Simulation summary

Compound  Space group  Case  Functional  Remark  Result
NH4LiPO3F  P2_1/c  conduction electrons  HSE06 with spin–orbit coupling  -  S (300 K, doping 1e+18 cm⁻³) -412 μV K⁻¹; S (300 K, doping 1e+19 cm⁻³) -220 μV K⁻¹; S (300 K, doping 1e+20 cm⁻³) -73 μV K⁻¹
thortveitite-type Ca2As2O7  C2/m  electrons  r2SCAN with spin–orbit coupling  -  S (300 K, doping 1e+18 cm⁻³) -411 μV K⁻¹; S (300 K, doping 1e+19 cm⁻³) -220 μV K⁻¹; S (300 K, doping 1e+20 cm⁻³) -73 μV K⁻¹
C9H6O7Sr  P-1  conduction electrons  r2SCAN with spin–orbit coupling  The electrons are so heavy that they may hop rather than move in bands, which the calculation assumes  S (300 K, doping 1e+18 cm⁻³) -688 μV K⁻¹; S (300 K, doping 1e+19 cm⁻³) -490 μV K⁻¹; S (300 K, doping 1e+20 cm⁻³) -291 μV K⁻¹; S (300 K, doping 1e+21 cm⁻³) -84 μV K⁻¹
Bi2Ge3S6  C2/m  conduction electrons  r2SCAN with spin–orbit coupling  The undoped crystal's own electrons and holes change the coefficient by 10 μV/K or more up to 10¹⁸ per cm³ at 300 K, up to 10¹⁹ at 600 K and up to 10²⁰ at 900 K, and the second set's often at heavier doping and lower temperature too. Those values hang on the gap, and on giving electrons and holes the same relaxation time. r2SCAN usually makes a gap too narrow. HSE06 gives these bands a gap of 0.38 eV  S (300 K, doping 1e+18 cm⁻³) -273 μV K⁻¹; S (300 K, doping 1e+19 cm⁻³) -157 μV K⁻¹; S (300 K, doping 1e+20 cm⁻³) -42 μV K⁻¹; S (300 K, doping 1e+21 cm⁻³) -28 μV K⁻¹